Simulation summary

Formula; Space group; Case; Functional; Remark; Result; lab value
B2AsP; #115; SL with (m, n) = (2, 2); mBJ; -; "onset of the high-absorption region (α ≥ 10/μm) 4.037 eV; reflectance at 589 nm 25.12 %; n at 589 nm 3.009; optical constant k at λ = 589 nm 0.001; n at 193 nm 3.958; optical constant k at λ = 193 nm 3.860"; -
Ba2CPNIBr; #8; SL with (m, n) = (1, 1); DFT-PBEsol; -; "onset of the high-absorption region (α ≥ 10/μm) 2.871 eV; reflectance at 589 nm 16.97 %; n at 589 nm 2.401; optical constant k at λ = 589 nm 0.000; n at 193 nm 1.990; optical constant k at λ = 193 nm 1.192"; -
montroydite (HgO); #62; -; HSE06+D3(BJ); -; "onset of the high-absorption region (α ≥ 10/μm) 3.550 eV; reflectance at 589 nm 17.45 %; n at 589 nm 2.435; optical constant k at λ = 589 nm 0.000; n at 193 nm 2.175; optical constant k at λ = 193 nm 1.336"; refractive index = 2.5 (montroydite, orthorhombic, at 589 nm, single value)
Cd4S2SeTe; #82; -; DFT-r2SCAN; -; "onset of the high-absorption region (α ≥ 10/μm) 2.764 eV; reflectance at 589 nm 21.46 %; n at 589 nm 2.699; optical constant k at λ = 589 nm 0.254; n at 193 nm 1.829; optical constant k at λ = 193 nm 1.757"; -
KScO2; #194; -; DFT-r2SCAN; -; "onset of the high-absorption region (α ≥ 10/μm) 4.951 eV; reflectance at 589 nm 10.71 %; n at 589 nm 1.973; optical constant k at λ = 589 nm 0.000; n at 193 nm 2.088; optical constant k at λ = 193 nm 0.679"; -
post-perovskite MgGeO3; -; -; MS0; -; "onset of the high-absorption region (α ≥ 10/μm) 5.094 eV; reflectance at 589 nm 10.22 %; n at 589 nm 1.940; optical constant k at λ = 589 nm 0.000; n at 193 nm 2.227; optical constant k at λ = 193 nm 0.281"; MgGeO3 (phase not stated): refractive index = 1.755 (at 589 nm, middle principal value)
Ag2SiTeSe2; #36; -; DFT-HSE06; -; "onset of the high-absorption region (α ≥ 10/μm) 2.616 eV; reflectance at 589 nm 25.11 %; n at 589 nm 2.999; optical constant k at λ = 589 nm 0.158; n at 193 nm 2.044; optical constant k at λ = 193 nm 1.760"; -
RbCuC2; #131; -; DFT-r2SCAN; -; "onset of the high-absorption region (α ≥ 10/μm) 2.413 eV; reflectance at 589 nm 17.51 %; n at 589 nm 2.438; optical constant k at λ = 589 nm 0.043; n at 193 nm 1.500; optical constant k at λ = 193 nm 0.392"; -
InGaPSb; #17; -; HSE12; -; "onset of the high-absorption region (α ≥ 10/μm) 1.914 eV; reflectance at 589 nm 34.40 %; n at 589 nm 3.736; optical constant k at λ = 589 nm 0.591; n at 193 nm 1.348; optical constant k at λ = 193 nm 2.712"; -
Mg4ZnHgAs4; #156; SL with (m, n) = (1, 1); EV93; -; "onset of the high-absorption region (α ≥ 10/μm) 1.560 eV; reflectance at 589 nm 42.90 %; n at 589 nm 4.341; optical constant k at λ = 589 nm 1.373; n at 193 nm 0.942; optical constant k at λ = 193 nm 2.400"; -
RbKCu2C4; #115; SL with (m, n) = (1, 1); DFT-PBEsol; -; "onset of the high-absorption region (α ≥ 10/μm) 2.233 eV; reflectance at 589 nm 21.09 %; n at 589 nm 2.684; optical constant k at λ = 589 nm 0.185; n at 193 nm 1.552; optical constant k at λ = 193 nm 0.605"; -
TiO2-II; -; -; r²SCANh; -; "onset of the high-absorption region (α ≥ 10/μm) 4.118 eV; reflectance at 589 nm 19.29 %; n at 589 nm 2.566; optical constant k at λ = 589 nm 0.000; n at 193 nm 1.899; optical constant k at λ = 193 nm 1.643"; TiO2 (phase not stated): refractive index = 2.5 (powder)
Rb2CuAuC4; #123; SL with (m, n) = (3, 3); DFT-HSE06; -; "onset of the high-absorption region (α ≥ 10/μm) 3.199 eV; reflectance at 589 nm 11.35 %; n at 589 nm 2.016; optical constant k at λ = 589 nm 0.000; n at 193 nm 1.287; optical constant k at λ = 193 nm 0.619"; -
InSe; #58; -; r²SCANh; -; "onset of the high-absorption region (α ≥ 10/μm) 2.304 eV; reflectance at 589 nm 33.21 %; n at 589 nm 3.719; optical constant k at λ = 589 nm 0.052; n at 193 nm 1.798; optical constant k at λ = 193 nm 1.988"; -
K2Na2PoTe; #99; SL with (m, n) = (1, 1); sX-LDA; -; "onset of the high-absorption region (α ≥ 10/μm) 2.953 eV; reflectance at 589 nm 17.63 %; n at 589 nm 2.435; optical constant k at λ = 589 nm 0.163; n at 193 nm 1.051; optical constant k at λ = 193 nm 1.556"; -
ZrSnSi2O8; #82; SL with (m, n) = (1, 1); DFT-PBEsol; -; "onset of the high-absorption region (α ≥ 10/μm) 3.811 eV; reflectance at 589 nm 14.34 %; n at 589 nm 2.219; optical constant k at λ = 589 nm 0.000; n at 193 nm 2.497; optical constant k at λ = 193 nm 0.560"; -
SrCdBiH; #129; -; rev-vdW-DF2; -; "onset of the high-absorption region (α ≥ 10/μm) 1.479 eV; reflectance at 589 nm 49.35 %; optical constant k at λ = 589 nm 2.029; n at 193 nm 0.750; optical constant k at λ = 193 nm 1.657"; -
Zn2Cd2SeTe3; #160; SL with (m, n) = (2, 2); CAM-B3LYP; doubtful: differences from other cells or methods may come from unequal k-meshes, smearings or other settings; "onset of the high-absorption region (α ≥ 10/μm) 4.813 eV; reflectance at 589 nm 16.20 %; n at 589 nm 2.347; optical constant k at λ = 589 nm 0.000; n at 193 nm 3.455; optical constant k at λ = 193 nm 1.028"; -
LaAuO3; Ama2; -; DFT-HSE06; -; "onset of the high-absorption region (α ≥ 10/μm) 3.950 eV; reflectance at 589 nm 15.56 %; n at 589 nm 2.303; optical constant k at λ = 589 nm 0.000; n at 193 nm 2.153; optical constant k at λ = 193 nm 1.295"; -
c-BP; -; -; mBJ; -; "onset of the high-absorption region (α ≥ 10/μm) 4.368 eV; reflectance at 589 nm 23.87 %; n at 589 nm 2.911; optical constant k at λ = 589 nm 0.000; n at 193 nm 5.332; optical constant k at λ = 193 nm 2.738"; refractive index = 3.251 (at 500 nm, 298 K)
ZnCN2; #166; -; r²SCAN+D3(BJ); -; "onset of the high-absorption region (α ≥ 10/μm) 4.482 eV; reflectance at 589 nm 15.16 %; n at 589 nm 2.275; optical constant k at λ = 589 nm 0.000; n at 193 nm 1.998; optical constant k at λ = 193 nm 1.354"; -
SrCaTi2O6; #123; SL with (m, n) = (2, 2); DFT-r2SCAN; -; "onset of the high-absorption region (α ≥ 10/μm) 3.123 eV; reflectance at 589 nm 18.70 %; n at 589 nm 2.524; optical constant k at λ = 589 nm 0.000; n at 193 nm 1.725"; -
BaCdBiH; #129; -; r²SCAN+D4; -; "onset of the high-absorption region (α ≥ 10/μm) 1.720 eV; reflectance at 589 nm 44.34 %; n at 589 nm 4.552; optical constant k at λ = 589 nm 1.374; n at 193 nm 0.892; optical constant k at λ = 193 nm 1.659"; -
SrPbH2O2ClBr; P3m1; 1 + 1 superlattice; TASK; -; "onset of the high-absorption region (α ≥ 10/μm) 5.691 eV; reflectance at 589 nm 7.616 %; n at 589 nm 1.762; optical constant k at λ = 589 nm 0.000; n at 193 nm 2.452; optical constant k at λ = 193 nm 0.393"; -
MgZnC; P4/nmm; 1 + 1 superlattice; DFT-HSE06; -; "onset of the high-absorption region (α ≥ 10/μm) 3.198 eV; reflectance at 589 nm 25.87 %; n at 589 nm 3.056; optical constant k at λ = 589 nm 0.200; n at 193 nm 2.669; optical constant k at λ = 193 nm 1.896"; -
Tl2Ag2SeS; #99; SL with (m, n) = (1, 1); WC; -; "onset of the high-absorption region (α ≥ 10/μm) 0.975 eV; reflectance at 589 nm 39.80 %; n at 589 nm 3.812; optical constant k at λ = 589 nm 1.474; n at 193 nm 1.315; optical constant k at λ = 193 nm 2.095"; -
AgAuO2; P21/m; 2 + 2 superlattice; r²SCAN+D3(BJ); -; "onset of the high-absorption region (α ≥ 10/μm) 0.700 eV; reflectance at 589 nm 35.03 %; n at 589 nm 2.876; optical constant k at λ = 589 nm 1.638; n at 193 nm 1.648; optical constant k at λ = 193 nm 1.367"; -
ordered Zr0.5Hf0.5O2; #88; -; DFT-r2SCAN; doubtful: a label or description may not fit the structure that was computed; "onset of the high-absorption region (α ≥ 10/μm) 5.138 eV; reflectance at 589 nm 14.82 %; n at 589 nm 2.252; optical constant k at λ = 589 nm 0.000; n at 193 nm 3.030; optical constant k at λ = 193 nm 0.762"; -
Ga2VPO8; #81; SL with (m, n) = (1, 1); DFT-PBEsol; -; "onset of the high-absorption region (α ≥ 10/μm) 3.793 eV; reflectance at 589 nm 8.545 %; n at 589 nm 1.826; optical constant k at λ = 589 nm 0.000; n at 193 nm 1.762; optical constant k at λ = 193 nm 0.661"; -
BiSbNb2O8; #8; SL with (m, n) = (1, 1); r²SCAN+rVV10; -; "onset of the high-absorption region (α ≥ 10/μm) 3.605 eV; reflectance at 589 nm 20.46 %; n at 589 nm 2.652; optical constant k at λ = 589 nm 0.000; n at 193 nm 2.088; optical constant k at λ = 193 nm 1.740"; -
K6OS2; #164; -; mTASK; -; "onset of the high-absorption region (α ≥ 10/μm) 6.832 eV; reflectance at 589 nm 4.830 %; n at 589 nm 1.563; optical constant k at λ = 589 nm 0.000; n at 193 nm 1.889; optical constant k at λ = 193 nm 0.022"; -
PbS2; Pnnm; -; GW (G0W0@HSE06); -; "onset of the high-absorption region (α ≥ 10/μm) 2.032 eV; reflectance at 589 nm 32.73 %; n at 589 nm 3.523; optical constant k at λ = 589 nm 0.701; n at 193 nm 1.840; optical constant k at λ = 193 nm 1.748"; -